Simulation summary

At the rev-vdW-DF2 level, La2Cu3Ga (Fmmm) (remark: doubtful: it includes the strain energy of another functional's geometry) shows an energy of formation of -0.33 eV/atom.
At the HSE06 level, PbCdOCl2 (P21/c) shows an energy of formation of -1.23 eV/atom.
At the PBEsol level, TaW4 (I4/m) shows an energy of formation of -0.08 eV/atom.
At the MACE-MPA-0 (machine-learned potential) level, Zr3NiSi3 (C2/m) shows an energy of formation of -0.94 eV/atom.
According to HSE06, MoWPt4Ni3 (Cm) (remark: doubtful: it includes the strain energy of another functional's geometry) has an energy of formation of -0.24 eV/atom.
According to r2SCAN, Be3ZnTe3S (R3m) has an energy of formation of -0.59 eV/atom.
Measurements on PdTe (P63/mmc) find a formation enthalpy of -9 kcal/mol (298 K). At the HSE06 level, kotulskite (PdTe) (P63/mmc) (remark: doubtful: it includes the strain energy of another functional's geometry) shows an energy of formation of -0.47 eV/atom.
According to r2SCAN, Ba2F5 (Ibam) has an energy of formation of -3.54 eV/atom.
According to r2SCAN, Ta2Te3 (P21/m) has an energy of formation of -0.36 eV/atom.
According to PET-OMat-S+D3(BJ) (machine-learned potential), Mg3CrN4 (C2/m) has an energy of formation of -0.86 eV/atom.
According to r2SCAN+D3(BJ)-ATM, BaAu4Bi (F-43m) has an energy of formation of -0.41 eV/atom.
According to r2SCAN+rVV10, Cu4Ni2SiGeO10 (Cm) (remark: doubtful: it includes the strain energy of another functional's geometry) has an energy of formation of -1.39 eV/atom.
At the r2SCAN level, Zr2Nb2Pd (I4/mmm) shows an energy of formation of -0.31 eV/atom.
At the HSE06 level, Y8C3N (R-3m) shows an energy of formation of -0.62 eV/atom.
According to LDA, NiCuAl (Cmcm) (remark: doubtful: it includes the strain energy of another functional's geometry) has an energy of formation of -0.43 eV/atom.
At the optPBE-vdW level, VSCl (C2/m) (remark: doubtful: it includes the strain energy of another functional's geometry) shows an energy of formation of -1.25 eV/atom.
At the HSE06 level, MgGeSbAs (I212121) shows an energy of formation of -0.22 eV/atom.
According to mBEEF, Pt2NiSi4 (R-3m) (remark: doubtful: it includes the strain energy of another functional's geometry) has an energy of formation of -0.46 eV/atom.
According to PBEsol, Co4NiPtAl6 (C2/m) has an energy of formation of -0.66 eV/atom.
At the LDA level, Zn6InGa8 (R-3) (remark: doubtful: it includes the strain energy of another functional's geometry) shows an energy of formation of 0.12 eV/atom.
Experimentally, MgTiO3 (geikielite, rhombohedral, R-3) has a formation enthalpy of -1573 kJ/mol (298 K). At the HSE06 level, lithium niobate-type MgTiO3 shows an energy of formation of -3.12 eV/atom.
At the rev-vdW-DF2 level, ZrSn3TeS7 (Pm) shows an energy of formation of -0.71 eV/atom.
According to PBEsol, Ba5V5O14 (P-3m1) (remark: doubtful) has an energy of formation of -2.76 eV/atom.
At the LAK level, KAg3ZrSe2S2 (Cmm2) shows an energy of formation of -0.96 eV/atom.